Task: estimate the r²SCAN result for O vacancy with 2 added H atoms near the amorphous Al2O3/amorphous In3GaZn2O8 interface (0.4 Å into the a-Al2O3 from interface 1) (remark: one site in one model; a lower structure may be missing; the passivant doesn't stay bonded at the defect; not checked against measurements).
Answer: BE (positive if bound) vs. 2 separate interstitial H 5.8 Å into a-Al2O3, EF set at the a-In3GaZn2O8 VBM -0.16 eV, EB (bound if positive) relative to 2 separate interstitial H atoms at 5.8 Å in a-Al2O3, for EF = E_midgap(a-In3GaZn2O8) -0.16 eV and EB (bound if positive) relative to 2 separate interstitial H atoms at 5.8 Å in a-Al2O3, for EF = E_CBM(a-In3GaZn2O8) -0.16 eV